First-principles data

| Formula | Symmetry | Method | Result |
|---|---|---|---|
| Li5CuF6 | C2/m | HSE06 | cell volume per atom 8.8 A^3/atom |
| BiMg4AlTe4 | R3m | HSE06 | calculated lowest direct bandgap 1.22 eV |
| NaAlSiS4 | I222 | HSEsol | cell volume per atom 22.6 A^3/atom |
| bismuth vanadium tetraoxide | Amm2 | PBE | heat of formation -1.88 eV atom⁻¹ |
| Gd3Co8B6 | Fmmm | r2SCAN | magnetic moment per atom 0.37 μB per atom |
| ScTaN2 | P63/mmc | r2SCAN | heat of formation -1.59 eV atom⁻¹ |
| beryllium polyphosphate | P43212 | r2SCAN+rVV10 | density 2.67 g/cm3; decomposition energy ΔEd (compound minus competing phases) 21 meV/atom; cohesion energy 5.64 eV atom⁻¹ |
| K4AuTlSn3 | Cc | PBE | density 4.48 g/cm3; decomposition energy ΔEd (compound minus competing phases) -22 meV/atom; cohesion energy 2.32 eV atom⁻¹ |